First-principles data

compound; case; method; remark; log10 θeq of the intact molecule at 250 °C, neglecting reactions
methylated amorphous SiO₂ as a model for SiOCH, with 2.8 Si–CH₃ nm⁻² and 1.4 OH nm⁻²; MoCl5 adsorbed, cell footprint 1.45 nm², gas pressure set to 10 Pa; transition-state theory on HSE06-D3(BJ)//r2SCAN+rVV10; "not checked against measurements; one patch of a glass that a learned potential made; the slab may have a lower form"; -6.0